Computed values

PBEsol+SOC gives AlCe (110) [Cmcm] (8.6 Å slab) a work function φ of 3.02 eV.

r2SCAN gives Ni8Nb (100) [I4/mmm] (15.0 Å slab) (remark: doubtful) a work function φ of 4.64 eV.

r2SCAN predicts that Ir2FeMg (110) [Fm-3m] (6.4 Å slab) (remark: doubtful) has a work function φ of 4.52 eV.

vdW-DF3-opt1 predicts that AuKRbAs (110) [Ama2] (7.3 Å slab) has a work function φ of 2.68 eV.

LDA gives a (110)-oriented slab of Mg3Sr4 (ca. 9 Å thick, outermost magnesium exchanged for zinc) a work function φ of 1.38 eV.

LDA gives AuPtTi (110) [I4mm] (4.7 Å slab) a work function φ of 4.74 eV.

optB88-vdW gives a (0001)-oriented slab of Sn2Sc6O (around 10 Å in thickness, indices relative to the ordered structure's axes) a work function φ of 4.05 eV.

HISS gives the (10-11) surface of Ni2Se3 [R-3c] (10.0 Å film) a work function φ of 5.76 eV.

r2SCAN gives In2NiCa (001) [Cmcm] (11.3 Å slab) a work function φ of 4.16 eV.

HSE06 predicts that a (001)-oriented slab of AlAu2 (ca. 11 Å thick, outermost gold exchanged for copper) has a work function φ of 4.22 eV.

HSE06 gives Ga3NiCo2 (110) [P4/mmm] (3.9 Å slab) a work function φ of 4.51 eV.

LDA gives the (100) surface of In4SbTe3 [I4/mmm] (12.3 Å film) a work function φ of 4.64 eV.

r2SCAN gives a (001)-oriented slab of LaSi (around 12 Å in thickness) a work function φ of 3.22 eV.

PBEsol+SOC gives a (001)-oriented slab of MnSi2 (ca. 15 Å thick, outermost silicon exchanged for gold) a work function φ of 4.91 eV.

MS-B86bl predicts that the (001) surface of Zr2Ti2C3 [C2/m] (15.8 Å film) has a work function φ of 3.16 eV.

r2SCAN predicts that the (010) surface of SrCaAg [C2/m] (8.7 Å film) has a work function φ of 2.76 eV.

PBEsol predicts that a P atom occupying a S lattice site (site 4 of 4) in a sheet of ordered Hf0.75Ti0.25SSe (1/12 substitution) (remark: doubtful) has a work function φ of 5.86 eV.

r2SCAN gives Au (311) [Im-3m] (12.2 Å slab) a work function φ of 5.25 eV. In the lab, Au (Fm-3m) shows a work function of 5.2 eV (clean surface, UPS).

r2SCAN+SOC gives the (100) surface of Ti5WZn2 [I4/mmm] (6.8 Å film) a work function φ of 4.35 eV.

PBEsol predicts that a (110)-oriented slab of AgFeZr4 (ca. 9 Å thick, outermost zirconium exchanged for hafnium) has a work function φ of 3.37 eV.

r2SCAN+SOC gives ZnAuSrSi2 (100) [I-4m2] (4.3 Å slab) a work function φ of 3.54 eV.

HSEsol predicts that PdIrSi2 (110) [Pmc21] (9.0 Å slab) has a work function φ of 4.56 eV.

HSE03 gives AuPtCa2 (110) [P4/mmm] (7.4 Å slab) a work function φ of 3.14 eV.

r2SCAN+SOC predicts that PtCaAs (11-20) [P-6m2] (6.3 Å slab) has a work function φ of 3.63 eV.